First-principles data

Crystal, System, Method, Remark, Result
first transition state in the aqueous cleavage of the Si-Si bond of Si(OH)3-SiH3 (a cluster model of silicon) by HF2⁻, "no further explicit waters, etchant at 1 mol/L, associative path; at this point: Si-F forms", B3LYP-D4/C-PCM, -, internuclear distance of the scissile Si–Si bond to the leaving group 2.334 angstrom; magnitude of the imaginary wavenumber 94 cm⁻¹; forming Si–F bond distance 2.117 angstrom; angle θ between the incipient bond and the bond to the leaving group (LG) 78 degrees
first transition state in the aqueous oxidation of the Si-Si bond of Si(GeH3)2(OH)-SiH3 (a cluster model of SiGe) by peracetic acid, "3 further explicit waters, etchant at 1 mol/L, multistep oxidation; at this point: Si-O forms and 2 H transfers", B3LYP-D4/C-PCM, -, internuclear distance of the scissile Si–Si bond to the leaving group 2.351 angstrom; magnitude of the imaginary wavenumber 81 cm⁻¹; forming Si–O bond distance 2.182 angstrom; angle θ between the incipient bond and the bond to the leaving group (LG) 86 degrees
third transition state in the aqueous oxidation of the Si-Si bond of SiF3-SiH3 (a cluster model of silicon) by H2O2, "3 further explicit waters, etchant at 1 mol/L, multistep oxidation; at this point: Si-O forms, Si-Si breaks, O-O breaks and H transfer", B3LYP-D4/C-PCM, -, internuclear distance of the scissile Si–Si bond to the leaving group 2.443 angstrom; magnitude of the imaginary wavenumber 394 cm⁻¹
the intermediate in the aqueous cleavage of the Si-Si bond of Si(GeH3)(SiH3)(OH)-SiH3 (a cluster model of SiGe) by HF, "3 further explicit waters, etchant at 1 mol/L, associative path; at this point: adduct", B3LYP-D4/C-PCM, -, internuclear distance of the scissile Si–Si bond to the leaving group 2.347 angstrom; new-bond length d(Si–F) 1.787 angstrom; bond angle between the newly attached and departing groups 93 degrees
first transition state in the aqueous cleavage of the Si-Si bond of SiH3-SiH3 (a cluster model of silicon) by F⁻ with NH4⁺, "3 further explicit waters, etchant at 1 mol/L, its parts already together, associative path; at this point: Si-F forms", B3LYP-D4/C-PCM, -, internuclear distance of the scissile Si–Si bond to the leaving group 2.342 angstrom; magnitude of the imaginary wavenumber 99 cm⁻¹; forming Si–F bond distance 2.252 angstrom; angle θ between the incipient bond and the bond to the leaving group (LG) 85 degrees
third transition state in the aqueous cleavage of the Si-Si bond of SiH2(OH)-SiH2OH (a cluster model of silicon) by HF2⁻, "3 further explicit waters, etchant at 1 mol/L, associative path; at this point: 2 H transfers", B3LYP-D4/C-PCM, -, internuclear distance of the scissile Si–Si bond to the leaving group 4.098 angstrom; magnitude of the imaginary wavenumber 431 cm⁻¹
intermediate in the aqueous cleavage of the Si-Si bond of SiH2(OH)-SiH(SiH3)2 (a cluster model of silicon) by water, "3 further explicit waters, in pure water, direct path with no adduct; at this point: with the bond broken and a new group on the center", B3LYP-D4/C-PCM, -, internuclear distance of the scissile Si–Si bond to the leaving group 4.903 angstrom
the first transition state in the aqueous cleavage of the Si-Si bond of Si(SiH3)(OH)2-SiH3 (a cluster model of silicon) by water (helped by F⁻), "3 further explicit waters, etchant at 1 mol/L, associative path; at this point: Si-O forms and H transfer", B3LYP-D4/C-PCM, -, internuclear distance of the scissile Si–Si bond to the leaving group 2.356 angstrom; magnitude of the imaginary wavenumber 119 cm⁻¹; forming Si–O bond distance 2.129 angstrom; angle θ between the incipient bond and the bond to the leaving group (LG) 85 degrees
second transition state in the aqueous cleavage of the Si-Si bond of SiH3-SiH3 (a cluster model of silicon) by water (helped by H3PO4), "3 further explicit waters, etchant at 1 mol/L, direct path with no adduct; at this point: 3 H transfers", B3LYP-D4/C-PCM, -, internuclear distance of the scissile Si–Si bond to the leaving group 4.319 angstrom; magnitude of the imaginary wavenumber 210 cm⁻¹
second intermediate in the aqueous cleavage of the Si-Si bond of SiH2(OH)-SiH2OH (a cluster model of silicon) by HF, "3 further explicit waters, etchant at 1 mol/L, associative path; at this point: with the bond broken and a new group on the center", B3LYP-D4/C-PCM, -, internuclear distance of the scissile Si–Si bond to the leaving group 4.225 angstrom; new-bond length d(Si–F) 1.629 angstrom; bond angle between the newly attached and departing groups 97 degrees
transition state of the gas-phase oxidative addition Rh(C2H4)(acac) + Si2H6 → Rh(C2H4)(SiH3)2(acac), singlet path; acac: acetylacetonate, ωB97X-D3(BJ), -, breaking Si-Si bond distance 2.44 angstrom; Mayer bond order (MBO) of the Si–Si bond being broken 0.71; Rh-Si distance (shorter forming bond) 2.39 Å; Rh-Si Mayer bond order (shorter forming bond) 0.55; Rh-Si distance (longer forming bond) 2.46 Å; Rh-Si Mayer bond order (longer forming bond) 0.55
intermediate in the aqueous cleavage of the Si-Si bond of SiH2(SiH3)-SiH3 (a cluster model of silicon) by H2F3⁻, "3 further explicit waters, etchant at 1 mol/L, associative path; at this point: adduct", B3LYP-D4/C-PCM, -, internuclear distance of the scissile Si–Si bond to the leaving group 2.346 angstrom; new-bond length d(Si–F) 1.935 angstrom; bond angle between the newly attached and departing groups 90 degrees
second transition state in the aqueous cleavage of the Si-Si bond of SiH2(OH)-Si(SiH3)2GeH3 (a cluster model of SiGe) by HF2⁻, "3 further explicit waters, etchant at 1 mol/L, associative path; at this point: Si-F forms, Si-O breaks and H transfer", B3LYP-D4/C-PCM, -, internuclear distance of the scissile Si–Si bond to the leaving group 2.350 angstrom; magnitude of the imaginary wavenumber 63 cm⁻¹; forming Si–F bond distance 3.492 angstrom; angle θ between the incipient bond and the bond to the leaving group (LG) 82 degrees
the first transition state in the aqueous cleavage of the Si-Si bond of Si(OH)3-SiH2BH3⁻ (a cluster model of boron-doped silicon) by F⁻, "3 further explicit waters, etchant at 1 mol/L, associative path; at this point: Si-F forms", B3LYP-D4/C-PCM, continuum solvation is poor at so high a charge, internuclear distance of the scissile Si–Si bond to the leaving group 2.344 angstrom; magnitude of the imaginary wavenumber 144 cm⁻¹; forming Si–F bond distance 2.258 angstrom; angle θ between the incipient bond and the bond to the leaving group (LG) 85 degrees
second transition state in the aqueous oxidation of the Si-Si bond of Si(OSiH3)(SiH3)(OH)-SiH3 (a cluster model of silicon with oxygen) by peracetic acid, "3 further explicit waters, etchant at 1 mol/L, multistep oxidation; at this point: Si-O forms, Si-Si breaks, O-O breaks and 2 H transfers", B3LYP-D4/C-PCM, -, internuclear distance of the scissile Si–Si bond to the leaving group 2.431 angstrom; magnitude of the imaginary wavenumber 420 cm⁻¹
third transition state in the aqueous cleavage of the Si-Si bond of SiH-Si under the dimer of a nine-atom cage cut from Si(100) and capped with H (a cluster model of silicon) by OH⁻, "3 further explicit waters, etchant at 1 mol/L, associative path; at this point: H transfer", B3LYP-D4/C-PCM, -, internuclear distance of the scissile Si–Si bond to the leaving group 3.913 angstrom; magnitude of the imaginary wavenumber 990 cm⁻¹